(11-20) La3ScGe3 surface in P-6m2, no. 187, 4.7 Å film
functional: DFT-PBE
surface formation energy: 0.89 J/m²

NbAu in Pm-3m, no. 221
functional: DFT-PBEsol
density of states N(E) averaged over approximately E_F ± 0.4 eV: 1.325 states/eV per atom
enthalpy of mixing ΔH_mix with respect to pure Im-3m niobium and Im-3m gold: 88.37 meV per atom

Ba4SnPb3S8 in P1
functional: DFT (LDA)
mean atomic volume: 28.8 A^3/atom

Fe3O4 in I41/amd
functional: DFT-r2SCAN
density of states N(E) averaged over approximately E_F ± 0.4 eV: 0.533 states/eV per atom
near-E_F spin polarization: -63.74 %
highest spin magnetic moment among all atomic sites: 3.825 μ_B
lab value: Fe3O4 (Fd-3m): ordered moment = 3.7 μB (powder, for Fe, 298 K, B (octahedral) site, room temperature uncertain)